Simulation summary

| compound | system | functional | remark | transition level above valence band of β-Ga2O3 (+2/0) [eV] |
|---|---|---|---|---|
| N on O's site with added H near the interface of amorphous SiO2 on β-Ga2O3(-201) | 3.1 Å into the β-Ga2O3 from interface 1 | r2SCAN | one site in one model; the passivant doesn't stay bonded at the defect; the same calculation in HSE06 missed its lab check | 0.19 |